Computed values

Compound	Case	Theory	PKA displacement magnitude Δr(t = 36.29 fs) [Å]	PKA displacement magnitude Δr(t = 54.89 fs) [Å]	PKA displacement magnitude Δr(t = 83.69 fs) [Å]	PKA displacement magnitude Δr(t = 123.56 fs) [Å]	PKA displacement magnitude Δr(t = 184.13 fs) [Å]	PKA displacement magnitude Δr(t = 275.3 fs) [Å]
silicon nitride	lattice Si atom given an initial recoil energy, one simulation in a β-Si3N4-type supercell of 182 atoms at 0 K, atom bound to 4 N atoms given 56.3 eV of kinetic energy in the [-0.11 -0.13 0.24 1] direction, 23° off the direction of a bonded atom, along a line passing 0.7 Å from the N atom 1.6 Å further on	r2SCAN molecular dynamics	2.56	2.04	0.97	0.53	0.03	0.17